First-principles data

Task: estimate the TASK result for LaGaN$_2$ (space group P3$_1$21, #152) (uniaxially strained by -1.2% along [0001]).
Answer: average electron effective mass 1.29 m_0

Q: What does PBEsol give for SnCl$_2$F (space group I4/mmm, #139) (at 6 GPa) (remark: doubtful: the gap is so narrow that the bands may be inverted)?
A: The average electron effective mass is 0.21 m_0.

Task: estimate the PBEsol result for InScN2 (space group P3m1).
Answer: average electron effective mass 0.14 m_0

Q: What does MS2 give for Cs$_6$OSe$_2$ (space group P$\bar{3}$m1, #164)?
A: The average electron effective mass is 0.38 m_0.